Calculated properties

At the PBE0-D3(BJ)//ωB97X-D3(BJ) level, gaseous Mo(iPrCp)H (name: hydrido(isopropylcyclopentadienyl)molybdenum) (remark: a ground state's spin is unsure) shows a quintet–triplet electronic energy gap (EQ − ET) of 0.09 eV. At the r2SCAN-D4//ωB97X-D3(BJ) level, gaseous IrF(NH2)⁺ (triplet, cation of: amidofluoroiridium) shows a quintet–triplet electronic energy gap (EQ − ET) of 0.40 eV. At the PBE0-D3(BJ)//ωB97X-D3(BJ) level, gaseous ReOCl (name: chlorooxorhenium) shows a quintet–triplet electronic energy gap (EQ − ET) of 0.25 eV. According to ωB97M-V//ωB97X-D3(BJ), gaseous ReO(NH2) (name: amidooxorhenium) has a quintet–triplet electronic energy gap (EQ − ET) of 0.53 eV. At the r2SCAN-D4//ωB97X-D3(BJ) level, gaseous ReF3 (name: rhenium trifluoride) shows a quintet–triplet electronic energy gap (EQ − ET) of 0.20 eV. According to r2SCAN-D4//ωB97X-D3(BJ), gaseous WF(NH2) (name: amidofluorotungsten) (remark: a ground state's spin is unsure) has a quintet–triplet electronic energy gap (EQ − ET) of -0.37 eV. At the B2GP-PLYP-D3(BJ)//ωB97X-D3(BJ) level, gaseous W(CO)(PH3) (name: carbonyl(phosphine)tungsten) shows a quintet–triplet electronic energy gap (EQ − ET) of 0.56 eV. According to B2GP-PLYP-D3(BJ)//ωB97X-D3(BJ), gaseous OsS2 (name: osmium disulfide) has a quintet–triplet electronic energy gap (EQ − ET) of 0.69 eV.